Calculations on the band of the Al-O stretch of OH bonded to two Al (3 modes per cell) at the reacting site after the step O-H* + Hf(MeCp)2Me(OMe) → O-Hf(MeCp)2(OMe)* + CH4 on hydroxylated α-Al2O3(0001), with 15.3 bridging OH per nm² (1.4 nm² cell) with r2SCAN+rVV10 (remark: not checked against measurements; the product may have lower forms) yield an infrared intensity (per cell, field normal to the surface) of 120 km/mol.
Calculations on the band of the bend of OH bonded to Ge (one mode per cell) at the reacting site after the step H2O(g) → OH* + H* (at the two atoms of one dimer (bare Ge and bare Ge)) on (2×1) Si(001) with H termination everywhere else (in-plane cell area of 2.4 nm²) with PBEsol (remark: not checked against measurements; the product may have lower forms; rough, from few k-points) yield an infrared intensity (per cell, summed over both in-plane directions) of 150 km/mol.